Computed values

DD-PBE0 on HSE06 geometries gives a defect pair of Mg replacing Zr and Ta replacing Zr in monoclinic zirconia [P2_1/c] (charge -2, spin 1/2, about C1 symmetry, nucleus: Zr with 7 O at 1.98 to 2.37 Å, 3.87 Å from the atom with the most spin) (remark: hardly checked against measurements for such a metal; the isotropic part is numerically unsure by about 3 MHz; the isotropic part lacks core polarization) an isotropic component of the ⁹¹Zr hyperfine tensor of 6.01 MHz. r2SCAN on HSE06 geometries gives a defect pair of C replacing O and W replacing Hf in HZO [Pc] (polar orthorhombic phase, Hf and Zr in alternate (001) planes, charge -1, spin 1/2, on the O site with 1 Hf and 2 Zr at a mean 2.11 Å, about C1 symmetry, nucleus: Zr with 7 O at 2.04 to 2.24 Å, 3.41 Å from the atom with the most spin) (remark: hardly checked against measurements for such a metal; the isotropic part is numerically unsure by about 3 MHz; the isotropic part lacks core polarization; in a test radical the isotropic part was over 25% off the all-electron value) an isotropic component of the ⁹¹Zr hyperfine tensor of -12.8 MHz.